First-principles data

We ran r2SCAN+rVV10 on the etch step *RuOCl + *Cl → RuOCl2(g) (the Ru is an adatom, and takes Cl from the terrace) on Cl-covered Ru(0001) (6.0 Cl atoms per nm² on the terrace) (in-plane supercell area: 1.01 nm2) (remark: the saddle may be that of another motion) and found that its Ru-Cl distance at the transition state (a bond that the reaction forms) is 3.56 Å, its Ru-Cl distance at the transition state (a bond that the reaction breaks, shorter of two) is 3.10 Å, its Ru-Cl distance at the transition state (a bond that the reaction breaks, longer of two) is 3.32 Å and its lower bound on the transition state's imaginary frequency is 51 cm-1.